With DD-r2SCAN, we obtain for Ta on Zr's site next to Y on Zr's site in monoclinic ZrO2 (space group P21/c) (in its lowest form at each charge) (remark: the supercell may bias an open shell's anisotropy; not checked against measurements) a lowest eigenvalue of the elastic dipole tensor in charge state +1, with the Fermi level at the VBM (positive for lattice expansion) of 1.4 eV, a middle principal elastic dipole moment at charge +1, Fermi level at VBM (sign convention: positive expands the crystal) of 3.3 eV and a P_1 in the +1 charge state for E_F = E_v (elastic dipole principal values ordered P_1 ≥ P_2 ≥ P_3, positive for dilatation of the crystal) of 4.7 eV.